CH₃/Cu(111), clean surface, adsorbed as the whole molecule, 1.14 per square nanometre; r²SCAN+rVV10; shortest C-Cu bond length between adsorbate and surface 2.20 angstrom; largest C-H bond length change upon adsorption 0.023 angstrom